Within BEEF-vdW, TiNi2Zn (space group P4/mmm) is found to have a wavenumber of the lowest-lying optical phonon at the Brillouin zone centre (negative if imaginary) of 154.0 1/cm. Within GGA-PBEsol, ZrCo5 (space group F-43m) is found to have a wavenumber of the lowest-lying optical phonon at the Brillouin zone centre (negative if imaginary) of 118.8 1/cm.